Simulation summary

crystal	space group	system	functional	calculated lowest direct band-gap energy E_dir [eV]
RbHS	Cmcm	-1% isotropic strain within the (001) plane	BEEF-vdW	3.125
Sr6SeTe3S2	C2	-	HSE06 hybrid DFT	2.986
Al3InSbAs3	P3m1	in the GaAl3SbAs3 lattice	HISS+SOC	1.372
RbBrF2	R-3m	-2.25% biaxial strain in the (0001) plane	HISS	5.476